First-principles data

formula & space group & system & functional & remark & result \\
\hline
interstitial N at the coincidence interface of B20 CoSi(001) with Ti-terminated TiN(111) & - & one solute atom per 1.15 nm², matched at 6:15 surface cells, rotated by 0°, TiN strained by 1.5% and -2.4% & PBEsol & the same calculation in r2SCAN missed its lab check; an idealized interface, with no sites tried inside the TiN; the interface was relaxed in a higher electronic state; the conductor would break within itself first & Rice-Wang change in work of separation per solute atom, solute on the CoSi fracture surface (negative if embrittling) 0.84 eV \\
monoclinic HfO$_{2}$ & P2$_{1}$/c & $\mathrm{N_{O}}$–$\mathrm{Al_{Hf}}$, charge +2, at a 3-fold site of O, C1 symmetry, local vibrational mode: the only one & PBEsol at r2SCAN's lattice & its lab check passed, but had no case like this & harmonic vibrational frequency 980 1/cm \\
uncovered TiN(100) compared with amorphous Al$_{2}$O$_{3}$ having an OH density of 7.2 nm⁻² & - & initial uptake of WF6 after the inhibitor acetic acid (100 Pa; a layer with a one-molecule gap in each cell wherever it stays), gas-phase precursor at a pressure of 10 Pa & transition-state theory on optB88-vdW//r2SCAN+rVV10 (no better than guessing on published processes) & r2SCAN+rVV10 missed its lab check on sticking probabilities; first steps on ideal surfaces, not a film's selectivity; one patch of a glass that a learned potential made; the limits are for a further step that takes 1 s or no time; the slab has a lower form; this approach missed its lab check on selectivity; uptake on TiN(100) is rough & lower bound on log10 of the TiN(100):Al$_{2}$O$_{3}$ uptake-rate ratio at 250 °C 6.7; upper bound on log10(r_TiN(100)/r_Al$_{2}$O$_{3}$) at 250 °C 15.7 \\
amorphous In-Ga-Zn-O (In:Ga:Zn = 1:2:1) & - & O atom (bonded to 1 In and 2 Ga; 2.90 Å from the defect) at interstitial H (charge +1; as a hydroxyl; nearest metals Ga at 2.3 Å, Zn at 2.4 Å, Ga at 2.5 Å, Zn at 2.7 Å and Ga at 2.9 Å) & r2SCAN & such values missed their lab check; a learned potential made the glass & ¹⁷O quadrupolar coupling constant C_Q 4.52 MHz; η$_{Q}$ 0.54 \\
a free-standing (001) film of 3 cation layers cut from polar orthorhombic (Pca21) ZrO2 & - & polar axis c, with 2 H2O taken up on each face and 1 × (H⁺ taken off on the positive face and H⁺ added on the negative face) per 27 Å² cell & r2SCAN+rVV10 & not checked against measurements & mean nearest-neighbor cation–anion distance in cation layer 1 from the polarization's positive face 2.147 Å; mean nearest-neighbor cation–anion distance in cation layer 2 from the polarization's positive face 2.150 Å; mean nearest-neighbor cation–anion distance in cation layer 3 from the polarization's positive face 2.147 Å \\
a-Al$_{2}$O$_{3}$ & - & reaction Al-O + H2O → Al-OH + H-O of one molecule with one Al-O bond, for cleavage of one 1.83 Å bond chosen for its low transition- and final-state energies, with attack on Al bound to 5 O and the leaving O bridging 3 Al at 118° and 148° to the cleaved bond & transition-state theory on r2SCAN+rVV10 & not checked against measurements; a learned potential made the glass; other bonds change too; the search is unsure in glasses with a metal; no tunnelling or back reaction & log10(k/s⁻¹) at 400 °C, with the molecule already next to the bond 12.3; log10(k/s⁻¹) at 900 °C, with the molecule already next to the bond 12.7 \\
indium zinc oxide (amorphous, 1 In per 5 Zn) & - & O atom (bonded to 1 In and 3 Zn; 3.08 Å from the defect) at an O vacancy holding one H (charge -1; as H on metal; the missing O was bonded to 4 Zn; nearest metals Zn at 1.8 Å, Zn at 1.9 Å, Zn at 2.1 Å, Zn at 2.7 Å and Zn at 3.1 Å) & HSE06 on r2SCAN geometries & such values missed their lab check; a learned potential made the glass; it may ionize in a larger cell; metals trap two of the electrons, and in HSE06 such forms are almost never as stable as charge +1 & ¹⁷O quadrupolar coupling constant C_Q 5.96 MHz \\
otherwise H-covered Si(001)-2×1 & - & reaction SiH2CH3* + H* → SiH2* + CH4(g) (elimination from an adsorbed fragment; the group's CH3 leaves with the other site's H) at neighbouring atoms of two dimers in one row (Si-SiH2CH3 and Si-H), 2.36 nm² cell & r2SCAN+rVV10 & not checked against measurements & reaction energy to infinitely separated products (best site among those sampled) 1.01 eV \\
Zn(0001) substrate with a pseudomorphic Os coating & - & - & PBEsol & the same calculation in r2SCAN+rVV10 missed its lab check on wetting & incremental formation energy per atom of layer 1 vs. unstrained bulk metal (negative values indicate wetting) 1.41 eV; formation energy per atom of monolayer 2 relative to the unstrained bulk metal 0.23 eV; formation energy per atom of monolayer 3 relative to the unstrained bulk metal 0.11 eV; change in surface energy on adding the first monolayer, relative to the bulk metal 3.86 J m⁻²; energy released per atom on forming the first monolayer from free gas-phase atoms (positive if exothermic) 8.06 eV; subsurface burial energy of the first monolayer, per atom (negative if burial is favored) -0.63 eV \\
gaseous CF2ICF2I & - & name: tetrafluoro-1,2-diiodoethane & binary-encounter-Bethe (BEB) theory on Hartree-Fock orbitals with an ωB97M-V threshold & not checked against measurements & total electron-impact ionization cross section at 12 eV 0.818 Å²; total electron-impact ionization cross section at 15 eV 2.83 Å²; total electron-impact ionization cross section at 20 eV 5.71 Å²; total electron-impact ionization cross section at 30 eV 10.2 Å²; total electron-impact ionization cross section at 50 eV 14.1 Å²; total electron-impact ionization cross section at 70 eV 15.1 Å² \\
wurtzite GaN doped with 50% Sc on the cation sites & - & (0001) film, -2% biaxial strain, one Ga$_{24}$Sc$_{24}$N$_{48}$ SQS, lowest-barrier unconstrained switching path found, 48 f.u. & r2SCAN & not checked against measurements & ΔE$_{sw}$ (switching barrier) 73.8 meV per formula unit \\
amorphous In-Ga-Zn-O (In:Ga:Zn = 2:1:1) & - & Zn atom (bonded to 4 O; 2.40 Å from the defect) at interstitial H (charge +1; as a hydroxyl; nearest metals Zn at 2.4 Å, Ga at 2.5 Å, In at 2.6 Å, In at 2.7 Å and In at 2.7 Å) & LAK on r2SCAN geometries & such values missed their lab check; a learned potential made the glass & ⁶⁷Zn NQCC (C_Q) -20.1 MHz \\
zinc blende Al0.67Sc0.33N with Be on 8.33% of the cation sites and O on 8.33% of the anion sites & - & stress-free, one quasi-random Al28Sc16Be4N44O4 cell & r2SCAN+rVV10 & - & mean net Bader charge of Al 2.49 e; mean net Bader charge of Sc 1.87 e; mean net Bader charge of Be 1.73 e; mean net Bader charge of N -2.27 e; mean net Bader charge of O -1.62 e \\
solid C8H24O12Si8 (SMILES C[Si]12O[Si]3(C)O[Si]4(C)O[Si](C)(O1)O[Si]1(C)O[Si](C)(O2)O[Si](C)(O3)O[Si](C)(O4)O1) & - & molecular solid crystallizing in R$\bar{3}$, primitive cell containing 1 formula unit & r2SCAN-D4//rev-vdW-DF2 & the same calculation in rev-vdW-DF2 missed its lab check on differences between like compounds & energy of sublimation in the static-lattice approximation 147.4 kJ/mol; heat of sublimation at 298 K 144.7 kJ/mol; D4 dispersion contribution to the static sublimation energy 103.2 kJ/mol \\
Mo(110)-supported Cu5 cluster & - & prior to any reaction with the substrate & r2SCAN+rVV10 & this method missed its lab check & energy of the heaped or upright form less the flat-lying form 1.00 eV \\
(Sc_Ga, O_N) defect pair at the 180° domain wall parallel to (21$\bar{3}$0) in hexagonal wurtzite GaN & - & an IDB* broken by a kink at every 2.5 cells, which steps forward by shifting these kinks along, carrying one defect of charge +1 on every 87 Å² of wall, placed at (0.333, 0.667, 0) and (0.333, 0.667, -0.5) in the cell of the non-polar parent & HSE06 on r2SCAN+rVV10 geometries & not checked against measurements & intrinsic domain-wall motion barrier (no defect) for the same wall area 1.137 eV \\
wurtzite ZnO & - & $\mathrm{N_{i}}$ defect, charge +2, spin 1/2, about Cs symmetry, nucleus: Zn with 3 O at 1.89 to 1.96 Å and 1 N at 1.97 Å, 1.97 Å from the atom with the most spin & HSE06 & this charge is never the stable one; the isotropic part lacks core polarization & isotropic hyperfine coupling constant of ⁶⁷Zn -13.6 MHz; ⁶⁷Zn dipolar hyperfine coupling T (A∥ = a$_{iso}$ + 2T) 0.70 MHz \\
wurtzite AlN doped with 25% B on the cation sites & - & zero stress, one Al$_{36}$B$_{12}$N$_{48}$ special quasirandom structure (SQS) & PBEsol & the same calculation in r2SCAN+rVV10 missed its lab check & thickness-extensional coupling factor squared, k_t² 3.1 % \\
O vacancy with 2 added H near the a-SiO$_{2}$/a-InGaZnO$_{4}$ interface (model 2) & - & a-SiO$_{2}$ side of interface 1, d = 5.7 Å & HISS & one site in one model; a metastable level in HSE06; the passivant doesn't stay bonded at the defect; the same calculation in HSE06 missed its lab check & trap energy E$_{T}$ − E$_{V}$ for the +2/0 transition, with respect to the a-InGaZnO$_{4}$ valence band 1.72 eV \\
gas-phase ion-pair formation e⁻ + BHEt2 → BHEt⁺ + C2H5⁻ + e⁻ & - & - & B2GP-PLYP-D3(BJ)//ωB97X-D3(BJ) & not checked against measurements & thermochemical threshold at 0 K 11.33 eV \\
a-SiO$_{2}$ (4.1 OH/nm²) & - & C atom (in C2H8NOSi; bonded to 3 H and N; one of 2 alike) of the adsorbed product of the step O-SiH(NMe2)2* + H2O → O-SiH(NMe2)(OH)* + HNMe2 (earlier: SiH(NMe2)3 binds at O-H and loses NMe2 as HNMe2), adsorbed at a surface density of 0.69 × 10¹⁴ per cm² & HSE06 ΔSCF on r2SCAN+rVV10 geometries & its lab check passed, but had no case like this; one small patch, and a learned potential made the glass; the surface is metastable, as it has a lower form; the product may have lower forms & carbon 1s ionisation energy referred to the adsorbate-free surface's vacuum level after calibration against a single measured line 291.35 eV \\
Au(111) substrate with a pseudomorphic Ir coating & - & 2 ML & r2SCAN+rVV10 & - & vacuum level relative to the Fermi level 5.58 eV; shortest distance between the first layer and substrate Au atoms 2.82 Å; net Bader charge per atom of the first layer 0.10 e; absolute Hirshfeld spin moment per atom of the top layer 0.30 Bohr magnetons; d-band centre of the outermost atomic layer, referenced to the Fermi energy -2.10 eV \\
amorphous In-Ga-Zn oxide (In:Ga:Zn = 4:2:3) & - & O atom (of a hydroxyl; neighbours Ga at 1.93 Å (which has 4 O), In at 2.28 Å (6 O); H at 1.010 Å; 1.01 Å from the defect) at interstitial H (charge +1; as a hydroxyl; nearest metals Ga at 2.4 Å, In at 2.7 Å, Ga at 2.8 Å, In at 2.8 Å and In at 2.8 Å) & LAK with a full core hole on r2SCAN geometries & such values missed their lab check; a learned potential made the glass & O K-edge onset energy relative to that of the same atom in the defect-free cell 1.88 eV; defect-induced shift of the same atom's O K-edge absorption centroid 1.47 eV \\
gaseous Ta(OEt) & - & name: ethoxotantalum & CCSD(T)//ωB97X-D3(BJ) & not checked against measurements; spin-contaminated; a ground state's spin is unsure & ionization energy (adiabatic) 6.56 eV \\